Computed values

crystal & space group & case & functional & remark & result \\
\hline
ordered Mg0.2Cd0.8S0.4Se0.6 & #160 & with the lattice vectors of MgZn4S2Se3 & HSE06 & - & theoretical Eg^dir 1.969 eV \\
ScTe & P63/mmc & at 3 GPa & r2SCAN & - & N(E) within ~0.2 eV of EF 0.552 states/eV per atom \\
Cs2Na3LiP2 & Pm & - & WC & - & volume per atom 29.5 A^3/atom \\
Bi3Nb4Rh4Sb & #215 & - & r2SCAN & doubtful: two programs disagree under PBEsol & N(E) within ~0.4 eV of EF 0.746 states/eV per atom; maximum spin magnetic moment on a single atom 1.526 Bohr magnetons \\